Task: estimate the DFT-r2SCAN result for amorphous W90Si10 (remark: a learned potential made the glass; some cells are partly ordered).
Answer: specific heat capacity in the harmonic approximation at 100 K 0.101 J/g·K, specific heat capacity in the harmonic approximation at 150 K 0.121 J/g·K, specific heat capacity in the harmonic approximation at 200 K 0.131 J/g·K, specific heat capacity in the harmonic approximation at 250 K 0.137 J/g·K, specific heat capacity in the harmonic approximation at 300 K 0.140 J/g·K and specific heat capacity in the harmonic approximation at 400 K 0.143 J/g·K

Q: What does r2SCAN+rVV10 give for amorphous SiC0.316 (density 2.161 g/cm³) (remark: a learned potential made the glass)?
A: The Young's modulus of elasticity is 114.981 GPa, the bond length averaged over all bonds is 2.179 Å, the formation energy is 0.339 eV per atom and the pressure is -6.109 GPa.

Q: What does r2SCAN+rVV10 give for glassy SiPBOx (Si:P:B = 50:26:24) (remark: a learned potential made the glass; the cells have voids; this method failed its lab check; its conductivities tend to be low)?
A: The diffuson thermal conductivity (Allen-Feldman) at 300 K is 0.761 W/m-K and the thermal diffusivity at 300 K is 0.447 mm²/s.

Task: estimate the DFT-r2SCAN result for Ni-Hf-Al glass (35 at.% Hf and 13 at.% Al, balance Ni) (remark: a learned potential made the glass; some cells are partly ordered).
Answer: mass per unit volume 10.8 g cm⁻³

Q: What does r2SCAN+rVV10 give for amorphous Te-S-Si (35 at.% S and 15 at.% Si, balance Te) (remark: a learned potential made the glass; the alloy has partly unmixed; its conductivities tend to be high)?
A: The amorphous limit of thermal conductivity (Cahill–Pohl) at 300 K is 0.26 W/m-K, the Cahill–Pohl κ_min(T → ∞) is 0.26 W/m-K, the longitudinal sound velocity is 2.26 km/s and the transverse sound velocity v_t is 1.25 km/s.

Q: What does r2SCAN+rVV10 give for amorphous Se-Ge-Ga-Te (31 at.% Ge, 11 at.% Ga and 10 at.% Te, balance Se) (remark: a learned potential made the glass; its conductivities tend to be high)?
A: The amorphous limit of thermal conductivity (Cahill–Pohl) at 300 K is 0.33 W/m-K, the Cahill–Pohl κ_min(T → ∞) is 0.33 W/m-K, the longitudinal sound velocity is 2.61 km/s and the transverse sound velocity v_t is 1.46 km/s.

Q: What does r2SCAN+rVV10 give for amorphous silicon boron zinc oxide (Si0.63B0.22Zn0.15O1.74) (remark: a learned potential made the glass; this method failed its lab check; its conductivities tend to be low)?
A: The diffuson thermal conductivity (Allen-Feldman) at 300 K is 0.749 W/m-K and the thermal diffusivity at 300 K is 0.423 mm²/s.

Q: What does r2SCAN+rVV10 give for amorphous gallium zinc oxide (Ga0.65Zn0.35O1.325) (remark: a learned potential made the glass; this method failed its lab check; its conductivities tend to be low)?
A: The diffuson thermal conductivity (Allen-Feldman) at 300 K is 0.832 W/m-K and the thermal diffusivity at 300 K is 0.321 mm²/s.